Computed values

With r2SCAN+rVV10, we obtain for the Ba(110)/TaC(001) interface a work of separation of 1.33 J/m², a work of adhesion (at most twice the metal's surface energy) of 0.80 J/m², a contact angle of 0 degrees and a spacing of 2.77 Å. Calculations on P63/mmc MoSe2(0001) on C2/m AlNbO4(001) with r2SCAN+rVV10 yield a work of separation of 0.39 J/m², a shortest distance across of 3.21 Å and an interface dipole of -0.05 eV. With r2SCAN+rVV10, we obtain for the hexagonal MoS2(0001)/rhombohedral YOF(0001) interface a work of separation of 0.27 J/m², a shortest distance across of 2.94 Å and an interface dipole of 0.08 eV. With DFT (r2SCAN), we obtain for the amorphous Mg0.7Sc0.3O1.15–GaN interface (remark: a learned potential made the glass) an insulator density of 3.198 g/cm³ and an insulator's optical permittivity of 3.325. Calculations on F-43m CdS(110) on Ima2 Ba2In2O5(100) with r2SCAN+rVV10 with HSE06 band edges yield a valence offset (film less substrate) of -0.29 eV and a conduction offset (film less substrate) of -0.36 eV. With DFT (r2SCAN), we obtain for the amorphous Ga0.9La0.1O1.5–GaN interface (remark: a learned potential made the glass) an insulator density of 5.070 g/cm³ and an insulator's optical permittivity of 3.441. Calculations on an a-SiO2/largely crystalline HfO2 stack with a dipole layer of 75% Ti/25% W oxide with DFT (r2SCAN) (remark: a learned potential made the glass) yield a threshold shift of -0.244 V, an added thickness of 2.939 Å and an energy per cation from its crystalline oxide of 0.252 eV. With r2SCAN with HSE06's opening, we obtain for amorphous SiO2/largely crystalline HfO2 with an oxide layer of 75% Sr and 25% Ti (remark: a learned potential made the glass) a calculated slab gap of 4.479 eV. With r2SCAN+rVV10 with HSE06 band edges, we obtain for rhombohedral Ga2O3(01-12) with a tetragonal ZrSiSe(001) overlayer (remark: this method failed a lab check: a barrier's change between two metals on one substrate) an electron barrier of 1.95 eV and a hole barrier of 2.69 eV. With r2SCAN+rVV10, we obtain for the hexagonal MoN(11-20)/tetragonal MnF2(101) interface a shortest distance across of 2.08 Å and an interface dipole of -0.28 eV. With r2SCAN+rVV10 with HSE06 band edges, we obtain for Fm-3m LiBr(110) on Pnnm RuSb2(110) a valence offset (film less substrate) of -2.43 eV and a conduction offset (film less substrate) of 3.18 eV. Calculations on the SiSn (12.5% Sn)/SiGe (84.375% Ge) interface on Si0.25Ge0.75(001) with HSE06 with spin–orbit coupling yield an electron barrier from the first layer into the second of 0.477 eV, a hole barrier from the first layer into the second of -0.346 eV, a calculated first layer's gap of 0.768 eV and a calculated second layer's gap of 0.899 eV. With r2SCAN+rVV10, we obtain for the orthorhombic AuSn4(010)/monoclinic TaAs2(20-1) interface a work of separation of 1.27 J/m², a shortest distance across of 2.64 Å and a contact potential of -0.68 eV. Calculations on the tetragonal NbIr(101)/rhombohedral Sb2TeSe2(0001) interface with r2SCAN+rVV10 (remark: this method failed a lab check: work of separation) yield a work of separation of 1.50 J/m². With r2SCAN+rVV10, we obtain for Pnma SrCaSi(100) on P-3m1 Nd2O3(0001) a work of separation of 0.79 J/m², a shortest distance across of 2.27 Å and an interface dipole of -0.62 eV. Calculations on Fd-3m YIr2(100) on C2221 Y3TaO7(010) with r2SCAN+rVV10 yield a shortest distance across of 2.21 Å and an interface dipole of 0.65 eV. With r2SCAN with HSE06 band edges, we obtain for a V2Ga5/6H-SiC(0001) stack (remark: this method failed its lab check) an electron barrier of 1.09 eV and a hole barrier of 1.82 eV. Calculations on a K/CdSe(000-1) stack with r2SCAN with HSE06 band edges (remark: this method failed a lab check: a barrier's change between two contacts on one III–V crystal; this method failed a lab check: a barrier's change between two nitrides or other such compounds on Si or Ge) yield an electron barrier of -0.40 eV and a hole barrier of 1.81 eV. With r2SCAN+rVV10 with HSE06 band edges, we obtain for a cubic C(110)/cubic ScPtSb(110) stack a valence offset (film less substrate) of -1.07 eV and a conduction offset (film less substrate) of 3.46 eV. With HSE06 with spin–orbit coupling, we obtain for the InGaSb (31.25% In)/In0.875Al0.125As0.75Sb0.25 interface on GaSb(110) an electron barrier from the first layer into the second of -0.615 eV, a hole barrier from the first layer into the second of 0.491 eV, a calculated first layer's gap of 0.406 eV and a calculated second layer's gap of 0.283 eV. With r2SCAN+rVV10 with HSE06 band edges, we obtain for triclinic CaGe2O5(10-1) with a TaN(11-20) (P-6m2) overlayer (remark: this method failed a lab check: a barrier's change between two metals on one substrate) an electron barrier of 1.70 eV and a hole barrier of 2.97 eV. With r2SCAN+rVV10, we obtain for Pm-3m ErMg(100) on Cmcm MgTi2O5(001) a shortest distance across of 2.06 Å and an interface dipole of -0.98 eV. With HSE06 with spin–orbit coupling, we obtain for the GaAsSb (81.25% Sb)/GaAsSb (43.75% Sb) interface on InP(001) an electron barrier from the first layer into the second of -0.253 eV, a hole barrier from the first layer into the second of 0.313 eV, a calculated first layer's gap of 0.630 eV and a calculated second layer's gap of 0.690 eV. Calculations on Pnma SrV2O6(001) on P-4m2 AlGaAs2(100) [zincblende (110)] with r2SCAN+rVV10 yield a work of separation of 0.52 J/m², a shortest distance across of 1.74 Å and an interface dipole of 0.02 eV.